Computed values

Formula & Space group & Case & Theory & Remark & Result & measured \\
\hline
cubic Ca₄PoTe₃ & Pm3̄m, no. 221 & - & GAM & - & polycrystalline longitudinal sound velocity 3.625 km s⁻¹; polycrystalline transverse sound velocity 2.131 km s⁻¹; elastic Debye temperature θ_D 214.7 K & - \\
rhombohedral perovskite LaNiO₃ & - & lithium-for-nickel substitution, substituted fraction x = 1/8 & r²SCAN & - & unit-cell edge length a 5.438 Å; length of lattice vector c 13.06 Å; average distance from the dopant site to its 6 nearest neighbors 2.000 Å; per-atom volume change ΔV/V_0 0.331 % & - \\
monoclinic In₂Ga₂S₃Te & Pm, no. 6 & lead-for-indium substitution (6-fold site), substituted fraction x = 1/8 & HSE & doubtful: it includes the strain energy of another functional's geometry & substitutional energy 1.11 eV & - \\
hexagonal Pd₂Sn & P6̄2m, no. 189 & - & HSE & doubtful & DOS near E_F (about ±0.2 eV) 0.230 states/eV per atom & - \\
monoclinic ordered TlCl₀.₆Br₀.₄(010) surface & C2/m, no. 12 & 6.6 Å thick film & LDA & - & VBM depth below vacuum 5.70 eV & - \\
monoclinic ordered Cd₀.₈Zn₀.₂Te(010) surface & Cm, no. 8 & 4.5 Å thick film & r²SCAN & - & computed bandgap 2.44 eV & Cd0.8Zn0.2Te (alloy, F-43m): optical gap = 1.57 eV (300 K, transmission cut-on energy, optical transmission) \\
rhombohedral Ga₇AlP₄As₄ & R3m, no. 160 & neutral vacant arsenic site (site 1 of 4), 48-site supercell & HSE & - & computed occupied-unoccupied gap 0.000 eV & - \\
hexagonal Fe₆SiGe₂ & P6̄2m, no. 189 & - & r²SCAN & - & net magnetization 1.46 μB per atom & - \\
Cs4Ag2PBi & Amm2 & - & r2SCAN0 & - & computed max. energy gap near E_F 2.474 eV; computed occupied-unoccupied gap 2.474 eV & - \\
hexagonal LaIr & P6₃/mmc, no. 194 & barium-for-lanthanum substitution, substituted fraction x = 1/16 & GGA-PBEsol & - & DOS near E_F (about ±0.4 eV) 0.484 states/eV per atom & - \\
rhombohedral Ga₄AlAs₃Sb₂(112̄0) surface & R3m, no. 160 & 4.1 Å thick film & GGA-PBEsol & - & CBM depth below vacuum 3.77 eV & - \\
CaPS3 & C2/m & sheet, 2 layers & HSE06+D3(BJ) & - & computed lowest direct bandgap 3.687 eV & - \\
monoclinic ordered W₀.₅Mo₀.₅O₃ & Pm, no. 6 & - & HSE & - & computed bandgap 2.75 eV & - \\
orthorhombic ordered CdS₀.₅Se₀.₅(010) surface & Pmmn, no. 59 & 11.0 Å thick film & r2SCAN+rVV10 & - & CBM depth below vacuum 4.84 eV & - \\
monoclinic Li₃Lu₃Se₅S & Cm, no. 8 & - & r²SCAN & - & heat of formation -1.94 eV/atom & - \\
tetragonal Ti₂Fe(110) surface & I4/mmm, no. 139 & 8.3 Å thick film & r2SCAN+rVV10 & - & computed bandgap 0.00 eV & - \\